Simulation summary

Pt(111) covered with a layer of atomic N (10.6 N atoms/nm²) was studied in r²SCAN+rVV10 on rescaled rev-vdW-DF2 geometries (remark: the same calculation in rev-vdW-DF2 missed its lab check on pure metals; metastable, as a structure with two adatoms bonded lies lower), where its layer adsorption energy per N atom, referenced to NH3(g) minus 3/2 H2(g), exothermic negative equals 2.05 eV.
an atomic N adlayer on the Si/Ti-terminated TiSi(210) surface (axes b < c < a, 10.3 N atoms/nm²) was studied in BEEF-vdW on rescaled rev-vdW-DF2 geometries (remark: the same calculation in rev-vdW-DF2 missed its lab check on pure metals; the layer reconstructs the surface, and other reconstructions may be lower; metastable, as a structure with one of the layer's atoms under the surface lies lower), where its layer adsorption energy per N atom, referenced to NH3(g) minus 3/2 H2(g), exothermic negative equals -0.06 eV.
a layer of N atoms adsorbed on the (010) surface of ScSi terminated by Sc (axes c < a < b, 5.2 N atoms/nm²) was studied in BEEF-vdW on rescaled rev-vdW-DF2 geometries (remark: the same calculation in rev-vdW-DF2 missed its lab check on pure metals), where its layer adsorption energy per N atom, referenced to NH3(g) minus 3/2 H2(g), exothermic negative equals -0.04 eV.
a layer of N atoms adsorbed on the (110) surface of Al3Ti terminated by Al (10.0 N atoms/nm²) was studied in r²SCAN+rVV10 on rescaled rev-vdW-DF2 geometries (remark: the same calculation in rev-vdW-DF2 missed its lab check on pure metals; the layer reconstructs the surface, and other reconstructions may be lower; metastable, as a structure with a displaced host atom lies over 1 eV lower), where its layer adsorption energy per N atom, referenced to NH3(g) minus 3/2 H2(g), exothermic negative equals -0.35 eV.
Within BEEF-vdW on rescaled rev-vdW-DF2 geometries, a layer of N atoms adsorbed on the (100) surface of NiAl terminated by Al (10.6 N atoms/nm²) (remark: the same calculation in rev-vdW-DF2 missed its lab check on pure metals; the clean slab may be magnetic) is found to have a layer adsorption energy per N atom, referenced to NH3(g) minus 3/2 H2(g), exothermic negative of -0.55 eV.
an atomic N adlayer on the Si/Ti-terminated Ti5Si3(0001) surface (4.2 N atoms/nm²) was studied in r²SCAN+rVV10 on rescaled rev-vdW-DF2 geometries (remark: the same calculation in rev-vdW-DF2 missed its lab check on pure metals; the slab may have a lower magnetic state; metastable, as a structure with one of the layer's atoms under the surface lies lower), where its layer adsorption energy per N atom, referenced to NH3(g) minus 3/2 H2(g), exothermic negative equals -0.86 eV.